Computed values

Al1 Ga1 S2 Se2 Sr1 (Ama2) by PBEsol+D3(BJ) (remark: doubtful: it includes the strain energy of another functional's geometry) -> energy of mixing from SrGa2S2Se2 and SrAl2S2Se2 in the Cccm structure 0.884 meV/atom
Al1 Ga3 S4 Se4 Sr2 (Pm) by HSE (remark: doubtful: it includes the strain energy of another functional's geometry) -> energy of mixing from SrGa2S2Se2 and SrAl2S2Se2 in the Cccm structure 0.574 meV/atom
Al3 Ga1 S4 Se4 Sr2 (Pm) by rev-vdW-DF2 (remark: doubtful: it includes the strain energy of another functional's geometry) -> energy of mixing from SrGa2S2Se2 and SrAl2S2Se2 in the Cccm structure 0.698 meV/atom